{"formula": "MgLa2GeO6", "sg": "R-3", "xc": "PBE0", "remark": "without LO-TO splitting", "highest-frequency Γ mode without LO–TO splitting [cm^-1]": 735}
{"formula": "rhombohedral Pb3CdS2Se2", "sg": "R3m", "case": "[11-20]–[1-100] shear strain: +2.4%", "xc": "r²SCAN", "strain-induced change in total energy [meV/atom]": 0.912, "τ_shear [GPa]": 0.463}
{"formula": "tetragonal Pd4Se", "sg": "P-42_1c", "case": "+3.6% strain along the [001] axis, no transverse cell relaxation", "xc": "GGA-PBEsol", "remark": "without LO-TO splitting", "highest-frequency Γ mode without LO–TO splitting [cm^-1]": 215}
{"formula": "MoHgInF6", "sg": "P312", "xc": "r²SCAN", "orientationally averaged effective hole mass (harmonic average) [m_0]": 2.030}
{"formula": "tetragonal Y3PtNi2", "sg": "P4/mmm", "xc": "MACE-MPA-0 (machine-learned potential)", "incompressibility [GPa]": 87}
{"formula": "trigonal BaSr2ZnSi2O8", "sg": "P-3m1", "case": "(11-20) plane strained biaxially by -2.25%", "xc": "GGA-PBEsol", "V/N [Å³/atom]": 12.7}
{"formula": "monoclinic Ta2SiGe3", "sg": "C2", "xc": "MACE-MPA-0 (machine-learned potential)", "incompressibility [GPa]": 193}
{"formula": "hexagonal Zr3PtAl3Si2", "sg": "P-62m", "xc": "DFT-LDA", "ΔH_f [eV/atom]": -0.87}